DFT results

A Ga atom (bonded to 4 O; to 5 O without the defect; 2.02 Å from the defect) at an O vacancy (charge +2; the missing O was bonded to 2 Ga and 2 Zn; nearest metals Ga at 1.8 Å, Ga at 2.0 Å, Zn at 2.1 Å, Zn at 2.6 Å and Zn at 3.4 Å) in amorphous Ga-Zn mixed oxide with a molar Ga-to-Zn ratio of 1:1 was studied in LAK on r²SCAN geometries (remark: such values missed their lab check; a learned potential made the glass), where its quadrupole coupling C_Q of ⁷¹Ga equals -13.3 MHz.

A Ga atom (with a share of the trapped electrons; neighbours O at 1.86, 1.93 and 2.12 Å; nearest metal In at 2.74 Å; 1.73 Å from the defect) at an O vacancy holding one H (charge -1; as H on metal; the missing O was bonded to 1 In and 2 Ga; nearest metals Ga at 1.7 Å, Ga at 1.9 Å, In at 2.2 Å, In at 3.2 Å and Ga at 3.5 Å) in amorphous In-Ga mixed oxide with a molar In-to-Ga ratio of 1:2 was studied in LAK on r²SCAN geometries (remark: such values missed their lab check; a learned potential made the glass; the structure isn't a minimum in HSE06; metals trap two of the electrons, and in HSE06 such forms are almost never as stable as charge +1), where its quadrupole coupling C_Q of ⁷¹Ga equals -37.1 MHz and its field-gradient asymmetry η equals 0.55.

Within DFT (r2SCAN), a Ga atom (bonded to 5 O; to 4 O without the defect; 2.32 Å from the defect) at interstitial H (charge -1; as a hydroxyl; nearest metals Ga at 2.3 Å, Ga at 2.5 Å, Ga at 2.6 Å, Ga at 2.7 Å and Ga at 2.9 Å) in amorphous In-Ga mixed oxide with a molar In-to-Ga ratio of 1:5 (remark: such values missed their lab check; a learned potential made the glass; metals trap two of the electrons, and in HSE06 such forms are almost never as stable as charge +1; includes a lasting rearrangement of the glass) is found to have a quadrupole coupling C_Q of ⁷¹Ga of 8.2 MHz and a field-gradient asymmetry η of 0.61.

A Ga atom (bonded to 5 O at 1.85 to 2.03 Å) (the lower in coupling of 2 such) in amorphous InGaZnO4 (cooled at 3 K/ps) (defect-free, quenched sample 6) was studied in r²SCAN with semicore states (remark: such values missed their lab check; a learned potential made the glass), where its quadrupole coupling C_Q of ⁷¹Ga equals -18.3 MHz.

Within HSE06 on r²SCAN geometries, a Ga atom (bonded to 4 O; 3.90 Å from the defect) at interstitial H (charge -1; as a hydroxyl; nearest metals Ga at 2.5 Å, Ga at 2.6 Å, In at 2.8 Å, Ga at 2.8 Å and Ga at 3.6 Å) in amorphous In-Ga-Zn oxide (In:Ga:Zn = 1:4:1) (remark: such values missed their lab check; a learned potential made the glass; metals trap two of the electrons, and in HSE06 such forms are almost never as stable as charge +1) is found to have a quadrupole coupling C_Q of ⁷¹Ga of 20.8 MHz.

A Ga atom (bonded to 4 O; 2.93 Å from the defect) at an O vacancy holding two H (charge +2; as one H on metal and a hydroxyl; the missing O was bonded to 3 Ga; nearest metals Ga at 1.9 Å, Ga at 2.0 Å, Ga at 2.1 Å, Zn at 3.0 Å and Ga at 3.1 Å) in amorphous Ga-Zn mixed oxide with a molar Ga-to-Zn ratio of 5:1 was studied in HSE06 on r²SCAN geometries (remark: such values missed their lab check; a learned potential made the glass), where its quadrupole coupling C_Q of ⁷¹Ga equals 23.4 MHz.

Within LAK on r²SCAN geometries, a Ga atom (bonded to 4 O; 3.26 Å from the defect) at an O vacancy holding one H (charge +1; as H on metal; the missing O was bonded to 2 In, 1 Ga and 1 Zn; nearest metals Ga at 1.8 Å, Zn at 2.1 Å, In at 2.2 Å, In at 2.5 Å and In at 3.4 Å) in a-In–Ga–Zn–O with cation ratio In:Ga:Zn = 3:2:1 (remark: such values missed their lab check; a learned potential made the glass) is found to have a quadrupole coupling C_Q of ⁷¹Ga of 8.9 MHz.

Within r²SCAN with semicore states, a Ga atom (bonded to 5 O at 1.87 to 1.98 Å) (the lower in coupling of 2 such) in amorphous Ga₂O₃ (defect-free, quenched sample 6) (remark: such values missed their lab check; a learned potential made the glass) is found to have a quadrupole coupling C_Q of ⁷¹Ga of -16.1 MHz.

A Ga atom (bonded to 5 O; 3.75 Å from the defect) at an O vacancy holding two H (charge 0; as two H on metals; the missing O was bonded to 2 Ga and 1 Zn; nearest metals Ga at 1.7 Å, Ga at 1.9 Å, Zn at 2.0 Å, Zn at 3.0 Å and Ga at 3.1 Å) in amorphous Ga-Zn oxide (Ga:Zn = 2:1) was studied in DFT (r2SCAN) (remark: such values missed their lab check; a learned potential made the glass), where its quadrupole coupling C_Q of ⁷¹Ga equals 14.0 MHz and its field-gradient asymmetry η equals 0.60.

Within r²SCAN with semicore states, a Ga atom (bonded to 4 O at 1.86 to 1.87 Å) in amorphous Ga-Zn oxide (Ga:Zn = 1:2) (defect-free, quenched sample 3) (remark: such values missed their lab check; a learned potential made the glass; the sign means little, as η is near 1) is found to have a quadrupole coupling C_Q of ⁷¹Ga of 11.3 MHz.

A Ga atom (bonded to 4 O; 2.97 Å from the defect) at an O vacancy holding one H (charge +1; as H on metal; the missing O was bonded to 2 In and 1 Ga; nearest metals In at 2.1 Å, In at 2.3 Å, Ga at 2.7 Å, Zn at 3.0 Å and Ga at 3.2 Å) in a-In–Ga–Zn–O with cation ratio In:Ga:Zn = 2:1:3 was studied in HSE06 on r²SCAN geometries (remark: such values missed their lab check; a learned potential made the glass; includes a lasting rearrangement of the glass), where its quadrupole coupling C_Q of ⁷¹Ga equals 10.8 MHz.

Within DFT (r2SCAN), a Ga atom (bonded to 4 O; 3.77 Å from the defect) at an O vacancy holding two H (charge +2; as one H on metal and a hydroxyl; the missing O was bonded to 2 In and 1 Ga; nearest metals Ga at 1.8 Å, In at 2.3 Å, In at 2.9 Å, In at 3.7 Å and Ga at 3.7 Å) in amorphous In-Ga oxide (In:Ga = 1:1) (remark: such values missed their lab check; a learned potential made the glass) is found to have a quadrupole coupling C_Q of ⁷¹Ga of -20.9 MHz and a field-gradient asymmetry η of 0.84.